{"formula": "BaTiRh", "sg": "No. 129", "xc": "DFT (r2SCAN)", "formation energy [eV/atom]": -0.42}